[DFT-PBE] W3BC4 (space group No. 160): magnetization M = 0.00 μ_B/atom
[DFT-r2SCAN] K3LiSb4O12 (space group No. 146): magnetization M = 0.00 μ_B/atom